Simulation summary

HSE06 (partly with r²SCAN force constants) + T-matrix and Boltzmann transport gives Sb on Si's site in 3C-SiC (space group F-43m) (charge +1, no free-carrier scattering) (remark: the same calculation in r2SCAN missed its lab check on dopants that give free carriers; the defect's scattering is probably a little low; may not be converged in the phonon mesh; rough, as it's largely extrapolated to long waves; from a small supercell, whose images affect the defect strongly) a lattice thermal conductivity at room temperature for a defect concentration of 1 × 10²¹ cm⁻³ of 71.1 W/m-K.